First-principles data

compound & case & method & remark & isotropic ⁶⁹Ga hyperfine coupling [MHz] & principal ⁶⁹Ga hyperfine value (smallest in size) [MHz] & principal ⁶⁹Ga hyperfine value (middle in size) [MHz] & principal ⁶⁹Ga hyperfine value (largest in size) [MHz] \\
\hline
melt-quenched amorphous InGaZnO4 (quench rate 3 K/ps) & Ga atom (neighbours O at 1.80, 1.82 and 1.83 Å; nearest metal Ga at 2.59 Å; 1.74 Å from the defect) at an O vacancy holding one H (charge 0; as H on metal; the missing O was bonded to 3 Ga; nearest metals Ga at 1.7 Å, Ga at 1.9 Å, Ga at 2.2 Å, Ga at 3.0 Å and Zn at 3.4 Å) & LAK on r2SCAN geometries & not checked against measurements; a learned potential made the glass; the isotropic part lacks core polarization; this form is never the stable one in HSE06 & 547 & 490 & 495 & 654 \\
amorphous GaZnO_x (Ga/Zn = 1/1) & Ga atom (neighbours O at 1.80, 1.84, 1.87 and 1.91 Å; nearest metal Zn at 3.09 Å; 4.81 Å from the defect) at an O vacancy holding one H (charge 0; as H on metal; the missing O was bonded to 3 Ga; nearest metals Ga at 1.6 Å, Ga at 2.0 Å, Ga at 2.1 Å, Zn at 3.2 Å and Zn at 3.3 Å) & LAK on r2SCAN geometries & not checked against measurements; a learned potential made the glass; it may ionize in a larger cell; the isotropic part lacks core polarization; this form is never the stable one in HSE06 & 33.5 & 31.5 & 31.8 & 37.1 \\
amorphous GaZnO_x (Ga/Zn = 5/1) & Ga atom (neighbours O at 1.79, 1.83, 1.89 and 1.89 Å; nearest metal Ga at 3.00 Å; 4.53 Å from the defect) at an O vacancy with one H 2.2 Å away (charge 0; as H on metal; the missing O was bonded to 2 Ga and 1 Zn; the metals nearest to the vacant site are Ga at 1.8 Å, Ga at 2.0 Å, Zn at 2.4 Å, Ga at 3.1 Å and Ga at 3.1 Å) & HSE06 on r2SCAN geometries & not checked against measurements; a learned potential made the glass; this method's Ga and In couplings were 30 to 70% too small in two measured radicals; the isotropic part lacks core polarization; this form is never the stable one in HSE06 & 52.6 & 48.9 & 49.5 & 59.3 \\
amorphous In-Ga oxide (In:Ga = 1:2) & Ga atom (neighbours O at 1.80, 1.93 and 1.97 Å; nearest metal Ga at 2.90 Å; 1.71 Å from the defect) with the most spin in its sphere at an O vacancy with one H 2.4 Å away (charge 0; as H on metal; the missing O was bonded to 2 In and 1 Ga; the metals nearest to the vacant site are Ga at 1.7 Å, In at 2.0 Å, In at 2.6 Å, In at 3.1 Å and Ga at 3.5 Å) & LAK on r2SCAN geometries & not checked against measurements; a learned potential made the glass; the isotropic part lacks core polarization; this form is never the stable one in HSE06 & 3509 & 3427 & 3428 & 3672 \\
amorphous Ga2O3 & Ga atom (neighbours O at 1.86, 1.86, 1.97 and 2.01 Å; nearest metal Ga at 2.66 Å; 1.8 Å from the defect) at an O vacancy with one H 3.0 Å away (charge 0; as H on metal; the missing O was bonded to 3 Ga; the metals nearest to the vacant site are Ga at 1.2 Å, Ga at 1.8 Å, Ga at 2.5 Å, Ga at 3.1 Å and Ga at 3.2 Å) & HSE06 on r2SCAN geometries & not checked against measurements; a learned potential made the glass; this method's Ga and In couplings were 30 to 70% too small in two measured radicals; the isotropic part lacks core polarization; this form is never the stable one in HSE06 & 411 & 378 & 384 & 472 \\
amorphous In-Ga-Zn oxide (In:Ga:Zn = 1:1:2) & Ga atom (neighbours O at 1.81, 1.83 and 1.83 Å; nearest metal Zn at 2.91 Å; 1.77 Å from the defect) with the most spin in its sphere at an O vacancy with one H 4.0 Å away (charge 0; as H on metal; the missing O was bonded to 2 In and 2 Zn; the metals nearest to the vacant site are Ga at 1.8 Å, In at 2.0 Å, Zn at 2.1 Å, Zn at 2.8 Å and Zn at 3.3 Å) & LAK on r2SCAN geometries & not checked against measurements; a learned potential made the glass; the isotropic part lacks core polarization; this form is never the stable one in HSE06 & 813 & 754 & 756 & 927 \\